Computed values

OsGa in Pm-3m (on the lattice of FeGa) was studied in HISS, where its calculated band gap equals 0.00 eV.
Within HSE06 hybrid DFT, Ti3MoAl2 in P4/mmm is found to have a calculated band gap of 0.00 eV.
ZrSn2S2Se4 in P3m1 was studied in HSE06+D3(BJ), where its calculated band gap equals 1.10 eV.
MgZrIrIn in F-43m (-3% uniaxial strain along [110]) was studied in HSE06 hybrid DFT, where its calculated band gap equals 1.00 eV.
Within HLE17, Hf2SiGeO8 in I-4m2 is found to have a calculated band gap of 5.53 eV.
BaRhAl4Si2 in P4/mmm was studied in HSE12s, where its calculated band gap equals 0.00 eV.
K4OCl2 in I4/mmm was studied in HSE06 hybrid DFT, where its calculated band gap equals 2.18 eV.
CsI2 in C2/m was studied in HSE06 hybrid DFT, where its calculated band gap equals 2.23 eV.
CsHSe in R3m was studied in mTASK, where its calculated band gap equals 5.51 eV.
LiPtH in P4/mmm was studied in BEEF-vdW, where its calculated band gap equals 0.00 eV.
CrTiWN3 in P3m1 was studied in PBEsol+DMFT, where its calculated band gap equals 0.00 eV.
Within HSE06 hybrid DFT, TaW2CN2 in C2 (at 5 GPa) is found to have a calculated band gap of 0.00 eV.